Simulation summary

Task: estimate the r2SCAN+rVV10 result for a Pt monomer at a close-packed step on Ni(100) (remark: this method missed its lab check on barriers).
Answer: activation energy for adatom hopping on the upper terrace 1.042 eV, energy barrier for hops parallel to the step, at its lower edge 0.523 eV, step-descent barrier by hopping, from the upper step edge 1.602 eV, Ehrlich–Schwöbel barrier via hopping (saddle-point energy at the step minus that on the terrace) 0.563 eV, downhill exchange barrier at the step, from the upper edge 0.882 eV and ES barrier for descent by exchange, E_saddle(step) − E_saddle(terrace) -0.157 eV

Task: estimate the r2SCAN+rVV10 result for a single Ir adatom at an A step (with a square microfacet) of fcc Co(111) (remark: this method missed its lab check on barriers).
Answer: activation energy for adatom hopping on the upper terrace 0.040 eV, energy barrier for hops parallel to the step, at its lower edge 0.466 eV, step-descent barrier by hopping, from the upper step edge 1.292 eV, Ehrlich–Schwöbel barrier via hopping (saddle-point energy at the step minus that on the terrace) 1.264 eV, downhill exchange barrier at the step, from the upper edge 0.075 eV and ES barrier for descent by exchange, E_saddle(step) − E_saddle(terrace) 0.047 eV